compound & space group & functional & E_form [eV atom⁻¹] \\
\hline
cesium mercury antimonide (CsHgSb) & No. 194 & PET-MAD-S 1.6+D3(BJ) (machine-learned potential) & -0.5 \\